DFT results

Task: estimate the DFT (r2SCAN) result for the (213̄1) facet of In₃GaO₆ (R3̄) (remark: may be polar).
Answer: surface energy 1.25 J/m2

Q: What does DFT (r2SCAN) give for the (0001) surface of HfBe5 (P6/mmm)?
A: The surface energy is 2.67 J/m2.

Task: estimate the r²SCAN+U result for the (121) facet of Magnéli phase V₅O₉.
Answer: surface energy 0.90 J/m2

Task: estimate the DFT (LDA) result for the (112̄2) facet of AlB2-type ZrB₂ (P6/mmm).
Answer: surface energy 3.50 J/m2

Q: What does vdW-DF3-opt2 give for the (001) facet of Ta₂NbSe₂S₄ (Cm)?
A: The surface energy is 0.20 J/m2.

Q: What does DFT (r2SCAN) give for the (111) facet of cuprite (Cu₂O)?
A: The surface energy is 0.83 J/m2.

Task: estimate the r²SCAN+rVV10 result for the (302̄) facet of Mg₂HgZn₂Se₅ (C2).
Answer: surface energy 0.52 J/m2

Task: estimate the r²SCAN+rVV10 result for the (130) facet of Cs₄Au (Cmmm).
Answer: surface energy 0.13 J/m2

Q: What does DFT (r2SCAN) give for the (010) facet of HgZn₄TeSe₄ (Imm2)?
A: The surface energy is 0.26 J/m2.

Q: What does r²SCAN+rVV10 give for the (201̄) facet of InSb₂Se (P1̄)?
A: The surface energy is 0.12 J/m2.

Task: estimate the DFT (r2SCAN) result for the (312) facet of Ti₄GeSi₇ (I2₁2₁2₁).
Answer: surface energy 1.76 J/m2

Q: What does DFT (r2SCAN) give for the (061) facet of Ca₂Rh₃Sn₅ (Cmc2₁)?
A: The surface energy is 0.93 J/m2.

Task: estimate the DFT (r2SCAN) result for the (101̄0) facet of CdZn₄S₅ (P3m1).
Answer: surface energy 0.45 J/m2

Task: estimate the DFT (r2SCAN) result for the (0001) facet of InTi₄N₃ (P6₃/mmc).
Answer: surface energy 1.78 J/m2

Q: What does DFT (r2SCAN) give for the (122) facet of Nb₁₂InSn₃ (Pmmm)?
A: The surface energy is 1.95 J/m2.

Task: estimate the DFT (r2SCAN) result for the (100) surface of SrZn3Ga (I-4m2).
Answer: surface energy 0.93 J/m2